AgH4WNS4 (I-4), As dopant on a N site, site fraction 1/4 | r2SCAN+D3(BJ) | onset of strong absorption (10 per μm) 2.207 eV | reflectance at 589 nm 29.09 % | refractive index at 589 nm 3.335 | extinction coefficient at 589 nm 0.149 | refractive index at 193 nm 1.840 | extinction coefficient at 193 nm 1.228
Ca3SeC3 (P-6m2) | DFT (PBEsol) | onset of strong absorption (10 per μm) 1.960 eV | reflectance at 589 nm 29.04 % | refractive index at 589 nm 3.089 | extinction coefficient at 589 nm 0.832 | refractive index at 193 nm 2.129 | extinction coefficient at 193 nm 1.655
Ag2Ga2SSe3 (C2) | mBJ | onset of strong absorption (10 per μm) 2.911 eV | reflectance at 589 nm 21.95 % | refractive index at 589 nm 2.756 | extinction coefficient at 589 nm 0.123 | refractive index at 193 nm 2.397 | extinction coefficient at 193 nm 1.548
In4Al2P2SbAs3 (Pm) | TPSSh | onset of strong absorption (10 per μm) 2.388 eV | reflectance at 589 nm 32.33 % | refractive index at 589 nm 3.619 | extinction coefficient at 589 nm 0.243 | refractive index at 193 nm 1.415 | extinction coefficient at 193 nm 2.590
Cs2Rb4Au6SbAs3 (Pm) | r2SCAN0 | onset of strong absorption (10 per μm) 3.016 eV | reflectance at 589 nm 25.05 % | refractive index at 589 nm 3.004 | extinction coefficient at 589 nm 0.000 | refractive index at 193 nm 1.331 | extinction coefficient at 193 nm 1.605
Ir4BiSb3Se4 (R3) | hybrid DFT (HSE06) | onset of strong absorption (10 per μm) 2.306 eV | reflectance at 589 nm 41.12 % | refractive index at 589 nm 4.559 | extinction coefficient at 589 nm 0.268 | refractive index at 193 nm 1.983 | extinction coefficient at 193 nm 2.442
chalcopyrite CuGaS2 | DFT (r2SCAN) | onset of strong absorption (10 per μm) 2.462 eV | reflectance at 589 nm 26.15 % | refractive index at 589 nm 3.078 | extinction coefficient at 589 nm 0.206 | refractive index at 193 nm 2.457 | extinction coefficient at 193 nm 1.794 [expt.: refractive index 2.67 (chalcopyrite)]
Sc4SiGe3O14 (R-3m) | hybrid DFT (HSE06) | onset of strong absorption (10 per μm) 6.342 eV | reflectance at 589 nm 10.91 % | refractive index at 589 nm 1.987 | extinction coefficient at 589 nm 0.000 | refractive index at 193 nm 2.642 | extinction coefficient at 193 nm 0.176
ordered MgTe0.75Se0.25 (Pm-3m) | DFT-LDA | onset of strong absorption (10 per μm) 2.575 eV | reflectance at 589 nm 32.04 % | refractive index at 589 nm 3.607 | extinction coefficient at 589 nm 0.068 | refractive index at 193 nm 1.401 | extinction coefficient at 193 nm 2.691
Cd2Zn2Hg2S3Se3 (Cm) | v2-sregTM | onset of strong absorption (10 per μm) 2.307 eV | reflectance at 589 nm 24.51 % | refractive index at 589 nm 2.914 | extinction coefficient at 589 nm 0.349 | refractive index at 193 nm 1.857 | extinction coefficient at 193 nm 1.693
AgZnInS3 (P1) | DFT (r2SCAN) | onset of strong absorption (10 per μm) 2.888 eV | reflectance at 589 nm 20.93 % | refractive index at 589 nm 2.664 | extinction coefficient at 589 nm 0.229 | refractive index at 193 nm 2.352 | extinction coefficient at 193 nm 1.565
B4AsP3 (P-43m) | GW (G0W0 from HSE06) | onset of strong absorption (10 per μm) 4.475 eV | reflectance at 589 nm 24.41 % | refractive index at 589 nm 2.953 | extinction coefficient at 589 nm 0.000 | refractive index at 193 nm 4.737 | extinction coefficient at 193 nm 1.549
Pd2SiGeSe6 (Cm) | r2SCAN+rVV10 | onset of strong absorption (10 per μm) 1.808 eV | reflectance at 589 nm 36.65 % | refractive index at 589 nm 3.847 | extinction coefficient at 589 nm 0.892 | refractive index at 193 nm 1.934 | extinction coefficient at 193 nm 1.787
Li4Zn2SiGeS8 (C2) | hybrid DFT (HSE06) | onset of strong absorption (10 per μm) 4.473 eV | reflectance at 589 nm 15.20 % | refractive index at 589 nm 2.278 | extinction coefficient at 589 nm 0.000 | refractive index at 193 nm 3.048 | extinction coefficient at 193 nm 1.322
NaSbS2 (C2/m) | DFT (r2SCAN) | onset of strong absorption (10 per μm) 2.384 eV | reflectance at 589 nm 34.95 % | refractive index at 589 nm 3.837 | extinction coefficient at 589 nm 0.445 | refractive index at 193 nm 0.837 | extinction coefficient at 193 nm 2.277
orthorhombic CaZrO3 | MS0 | onset of strong absorption (10 per μm) 4.953 eV | reflectance at 589 nm 12.61 % | refractive index at 589 nm 2.101 | extinction coefficient at 589 nm 0.000 | refractive index at 193 nm 2.464 | extinction coefficient at 193 nm 1.227 [expt.: refractive index 2.05 (orthorhombic perovskite, at 589 nm, least principal value)]
SiO2 (Ibam) | mBJ | onset of strong absorption (10 per μm) 10.20 eV | reflectance at 589 nm 3.131 % | refractive index at 589 nm 1.430 | extinction coefficient at 589 nm 0.000 | refractive index at 193 nm 1.497 | extinction coefficient at 193 nm 0.000 [expt.: SiO2 (amorphous): refractive index 1.46 (infrared)]
SnS (P2_1/m) | rev-vdW-DF2 | onset of strong absorption (10 per μm) 1.223 eV | reflectance at 589 nm 53.61 % | refractive index at 589 nm 4.931 | extinction coefficient at 589 nm 2.709 | refractive index at 193 nm 1.030 | extinction coefficient at 193 nm 1.985 [expt.: SnS (orthorhombic): refractive index 3.6 (single crystal, infrared, extrapolated to zero wavelength, excluding lattice and free-carrier parts, infrared reflection)]
Rh4P4Se3S (R3) | hybrid DFT (HSE06) | onset of strong absorption (10 per μm) 2.486 eV | reflectance at 589 nm 39.00 % | refractive index at 589 nm 4.326 | extinction coefficient at 589 nm 0.003 | refractive index at 193 nm 2.080 | extinction coefficient at 193 nm 2.144
SiN (Pnnm) | DFT (PBEsol) | onset of strong absorption (10 per μm) 3.054 eV | reflectance at 589 nm 18.97 % | refractive index at 589 nm 2.543 | extinction coefficient at 589 nm 0.011 | refractive index at 193 nm 2.328 | extinction coefficient at 193 nm 0.747 [expt.: SiN (phase not stated): refractive index 2.2 (at 1550 nm, LPCVD film, nominal composition)]
ZnHgV2O7 (C2) | hybrid DFT (HSE06) | onset of strong absorption (10 per μm) 3.896 eV | reflectance at 589 nm 14.58 % | refractive index at 589 nm 2.236 | extinction coefficient at 589 nm 0.000 | refractive index at 193 nm 2.312 | extinction coefficient at 193 nm 1.173
Ca2MgS3 (Immm) | TASK | onset of strong absorption (10 per μm) 5.080 eV | reflectance at 589 nm 12.35 % | refractive index at 589 nm 2.083 | extinction coefficient at 589 nm 0.000 | refractive index at 193 nm 2.576 | extinction coefficient at 193 nm 0.870
YCuMoWO8 (P1) | DFT (r2SCAN) | onset of strong absorption (10 per μm) 1.545 eV | refractive index at 589 nm 2.073 | refractive index at 193 nm 1.651 | extinction coefficient at 193 nm 1.034
InSb2O4Br (P4/mmm) | hybrid DFT (HSE06) | onset of strong absorption (10 per μm) 3.616 eV | reflectance at 589 nm 18.30 % | refractive index at 589 nm 2.495 | extinction coefficient at 589 nm 0.000 | refractive index at 193 nm 2.468 | extinction coefficient at 193 nm 2.132
TlLaCu2Cl6 (R-3) | DFT (PBEsol) | onset of strong absorption (10 per μm) 2.894 eV | reflectance at 589 nm 13.26 % | refractive index at 589 nm 2.145 | extinction coefficient at 589 nm 0.000 | refractive index at 193 nm 1.976 | extinction coefficient at 193 nm 1.208
ordered Sc0.375Ga0.625N (I-4m2) | DD-RSH-CAM | onset of strong absorption (10 per μm) 4.708 eV | reflectance at 589 nm 16.66 % | refractive index at 589 nm 2.379 | extinction coefficient at 589 nm 0.000 | refractive index at 193 nm 3.172 | extinction coefficient at 193 nm 1.707
Rb2CdZnF6 (Fm-3m) | DFT (PBEsol) | onset of strong absorption (10 per μm) 5.413 eV | reflectance at 589 nm 5.401 % | refractive index at 589 nm 1.605 | extinction coefficient at 589 nm 0.000 | refractive index at 193 nm 1.493 | extinction coefficient at 193 nm 0.252
BaSrSn3O8 (Cm) | DFT (r2SCAN) | onset of strong absorption (10 per μm) 4.476 eV | reflectance at 589 nm 9.951 % | refractive index at 589 nm 1.922 | extinction coefficient at 589 nm 0.000 | refractive index at 193 nm 2.189 | extinction coefficient at 193 nm 0.397
Ca8BiSbTe4Br2 (C222) | r2SCAN+D4 | onset of strong absorption (10 per μm) 2.344 eV | reflectance at 589 nm 25.50 % | refractive index at 589 nm 3.019 | extinction coefficient at 589 nm 0.238 | refractive index at 193 nm 1.615 | extinction coefficient at 193 nm 1.844
PbCdSnSe3 (C2) | DFT (r2SCAN) | onset of strong absorption (10 per μm) 1.409 eV | reflectance at 589 nm 51.68 % | refractive index at 589 nm 5.101 | extinction coefficient at 589 nm 2.236 | refractive index at 193 nm 1.194 | extinction coefficient at 193 nm 1.650
CuCl4 (C2/m) | rev-vdW-DF2 | onset of strong absorption (10 per μm) 2.157 eV | reflectance at 589 nm 15.27 % | refractive index at 589 nm 2.193 | extinction coefficient at 589 nm 0.398 | refractive index at 193 nm 2.368 | extinction coefficient at 193 nm 0.272
Cs2Sr4BiSbO10 (C2/m) | mBJ | onset of strong absorption (10 per μm) 3.624 eV | reflectance at 589 nm 9.568 % | refractive index at 589 nm 1.896 | extinction coefficient at 589 nm 0.000 | refractive index at 193 nm 1.998 | extinction coefficient at 193 nm 0.787